Computed values

Compound; Space group; Functional; Remark; E_f [eV per atom]
trigonal Y₃PSe₂; P3̄m1, trigonal; HSE06; doubtful: it includes the strain energy of another functional's geometry; -2.01
tetragonal ordered Mg₀.₂₅Cd₀.₂₅Zn₀.₅; I4̄m2, tetragonal; HSE06; doubtful: it includes the strain energy of another functional's geometry; 0.01
rhombohedral CaNi₂Si; R3̄m, rhombohedral; WC; doubtful: it includes the strain energy of another functional's geometry; -0.55
orthorhombic Ag₂PdSn; Amm2, orthorhombic; SG4; -; -0.08
HfNbO4; I41md; PBEsol; doubtful: two programs disagree under PBEsol; -2.99
monoclinic Zr₅ScC₃; Cm, monoclinic; HSE06; -; -0.74
tetragonal Ba₂ZrTiN₄; I4̄, tetragonal; r2SCAN; -; -1.45
Al3InSi2O10; Pnn2; r²SCAN+rVV10; -; -2.97
MgCuInS3; Cm; r2SCAN; -; -0.97
orthorhombic ordered Al₀.₅In₀.₅Pt; Cmcm, orthorhombic; HSE06; -; -0.84
Ag2CaSrCl6; R3; vdW-DF3-opt2; -; -1.80
cubic Cr₂MoFe; Fm3̄m, cubic; r²SCAN-L; not the ground state; 0.23
rhombohedral Ba₂CuO₂F; R3̄m, rhombohedral; PBEsol; -; -2.40
trigonal ZrSn₂Te₆; P3̄1m, trigonal; BEEF-vdW; doubtful: it relaxed to a cell whose proportions differ from the given one's by over 8%; -0.29
AuIn3; Pmm2; PET-MAD-S 1.6 (machine-learned potential); -; -0.03
LiLu2TaO6; P21/c; MACE-MPA-0 (machine-learned potential); -; -3.35